First-principles data

With DFT-PBEsol, we obtain for CaTiSeO<sub>6</sub> (P-31c, no. 163) a mean atomic volume of 11.9 Å3/atom.